Calculated properties

HgSe₂Tl₂ (space group Pbam), (010) surface, 22.8 Å thin film / r2SCAN+rVV10 / electron affinity: 4.60 eV
O₄SiTi (space group P4̄2₁m), (001) surface, 5.7 Å thin film / revTPSS / electron affinity: 4.74 eV